{"formula": "(111)-oriented bixbyite In2O3 with a bare surface", "case": "surface O atom (bonded to In, and to Cl of the adsorbate; 0.8 Å above the adsorbate-free surface's top heavy atom) beside reacted ClF3 (split into ClF2 (on In and O) and F (on In)), adsorbed at an areal density of 0.56/nm²", "xc": "r²SCAN+rVV10", "remark": "other products may be lower", "d(O–In) [Å]": 2.27, "r(O_surf–Cl_ads) [Å]": 1.54}